Formula & Theory & Remark & Result \\
\hline
gas-phase dissociation LaCp2Br⁻ → LaCp2⁻ + Br & ωB97M-V//ωB97X-D3(BJ) & not checked against measurements; a ground state's spin is unsure; spin-contaminated & dissociation energy at 0 K 5.06 eV \\
the gas-phase protolysis WOCl4 + CH3CH(CH3)OH → WO(CH3CH(CH3)O)Cl3 + HCl & r2SCAN-D4//ωB97X-D3(BJ) & the same calculation in ωB97M-V missed its lab check on activation energies & activation enthalpy at 298 K (from separated reactants, singlet path) -23.1 kJ/mol \\